## orthorhombic antipolar ZrO₂ (space group No. 61, Pbca) containing calcium on 6.25% of its cation sites and charge-balancing oxygen vacancies on 3.12% of its O sites, clamped to the polar phase's (001) plane at 0% biaxial strain, in its own lowest orientation, one quasi-random Zr30Ca2O62 cell
r2SCAN+rVV10 results
V/N_cation: 34.04 Å3
mean in-plane stress (tensile positive): -0.1 GPa

## polar orthorhombic (Pca21) HfO2 with Gd on 6.25% of the cation sites and compensating vacancies on 1.56% of the O sites, (001) film at -2% biaxial strain, one quasi-random Hf30Gd2O63 cell, uniform polarization reversal with the polar and spacer layers swapping roles
r2SCAN+rVV10 results
remark: 4f levels left out
transition-state volume per cation: 32.62 Å3
computed electronic band gap (at the transition state): 4.16 eV

## Y/P co-doped orthorhombic Pbcn HfO₂ with 3.12% Y and 3.12% P on the cation sites, stress-free, one quasi-random Hf30YPO64 cell
r2SCAN+rVV10 results
V/N_cation: 36.26 Å3

## wz-AlN:Ga,Lu with 16.7% Ga and 16.7% Lu as percentages of all cation sites, stress-free, one quasi-random Al32Ga8Lu8N48 cell, uniform polarization reversal through the layered hexagonal structure
r2SCAN+rVV10 results
transition-state volume per cation: 21.77 Å3
lattice parameter ratio c/a of the transition-state structure: 1.288
computed electronic band gap (at the transition state): 2.62 eV

## wurtzite AlN with Ga on 8.33% of the cation sites and Y on 8.33% of the cation sites, stress-free, one quasi-random Al40Ga4Y4N48 cell, lowest unconstrained path found for polarization reversal in 48 formula units
r2SCAN+rVV10 results
transition-state volume per cation: 22.39 Å3
lattice parameter ratio c/a of the transition-state structure: 1.614
computed electronic band gap (at the transition state): 3.63 eV

## La/V co-doped tetragonal Hf₀.₅Zr₀.₅O₂ (P42/nmc) with 9.38% La and 9.38% V on the cation sites, stress-free, one quasi-random Hf13Zr13La3V3O64 cell
r2SCAN+rVV10 results
remark: the tetragonal cell is distorted, and is tetragonal only on average
V/N_cation: 34.38 Å3

## wz-AlN:Mg,Zr with 8.33% Mg and 8.33% Zr as percentages of all cation sites, (0001) film at -1% biaxial strain, one quasi-random Al40Mg4Zr4N48 cell, lowest unconstrained path found for polarization reversal in 48 formula units
r2SCAN+rVV10 results
transition-state volume per cation: 21.91 Å3
lattice parameter ratio c/a of the transition-state structure: 1.631
computed electronic band gap (at the transition state): 2.99 eV

## Sr-doped polar orthorhombic Hf₀.₂₅Zr₀.₇₅O₂ (Pca2₁) with Sr on 6.25% of cation sites and charge-compensating vacancies on 3.12% of O sites, stress-free, one quasi-random Zr23Hf7Sr2O62 cell
r2SCAN+rVV10 results
V/N_cation: 34.22 Å3
mean polar shift of the anions from ideal fluorite positions: 0.279 Å

## wurtzite Al0.67Sc0.33N with Zn on 8.33% of the cation sites and Ti on 8.33% of the cation sites, stress-free, one quasi-random Al24Sc16Ti4Zn4N48 cell, uniform polarization reversal through the layered hexagonal structure
r2SCAN+rVV10 results
transition-state volume per cation: 22.52 Å3
lattice parameter ratio c/a of the transition-state structure: 1.286
computed electronic band gap (at the transition state): 1.08 eV

## polar orthorhombic (Pca21) HfO2 with Sc on 6.25% of the cation sites and compensating vacancies on 1.56% of the O sites, (111) film at +3% biaxial strain, one quasi-random Hf30Sc2O63 cell, uniform polarization reversal with oxygen crossing the cation planes, through Pbcm
r2SCAN+rVV10 results
transition-state volume per cation: 33.74 Å3
computed electronic band gap (at the transition state): 3.85 eV

## Sc-doped polar orthorhombic HfO₂ (Pca2₁) with Sc on 12.5% of cation sites and charge-compensating vacancies on 3.12% of O sites, (111) film at +2% biaxial strain, one quasi-random Hf28Sc4O62 cell, uniform polarization reversal with the polar and spacer layers swapping roles
r2SCAN+rVV10 results
transition-state volume per cation: 33.67 Å3
computed electronic band gap (at the transition state): 4.37 eV

## Gd-doped polar orthorhombic Hf₀.₂₅Zr₀.₇₅O₂ (Pca2₁) with Gd on 6.25% of cation sites and charge-compensating vacancies on 1.56% of O sites, stress-free, one quasi-random Zr23Hf7Gd2O63 cell, uniform polarization reversal with the polar and spacer layers swapping roles
r2SCAN+rVV10 results
remark: 4f levels left out
transition-state volume per cation: 34.18 Å3
computed electronic band gap (at the transition state): 4.05 eV